Q: What does r2SCAN+rVV10 give for hexagonal Bi2Ge3O9 (P63/m)?
A: The compression modulus is 58 GPa.

Q: What does r2SCAN meta-GGA give for MgCuAl2 (Cmcm)?
A: The compression modulus is 87 GPa.

Q: What does r2SCAN meta-GGA give for orthorhombic Ni3Sn (Pmmn)?
A: The compression modulus is 187 GPa.

Q: What does r2SCAN meta-GGA give for hexagonal Zr6MnTe2 (P-62m)?
A: The compression modulus is 109 GPa.

Q: What does r2SCAN meta-GGA give for tetragonal Pd2NbAl (P4/mmm)?
A: The compression modulus is 191 GPa.

Task: estimate the r2SCAN meta-GGA result for orthorhombic CdSi2O5 (Pbam).
Answer: compression modulus 222 GPa

Task: estimate the r2SCAN+rVV10 result for tetragonal Sm2InGe2 (P4/mbm).
Answer: compression modulus 74 GPa

Q: What does r2SCAN+U give for α-iron(II) sulfate?
A: The compression modulus is 73 GPa.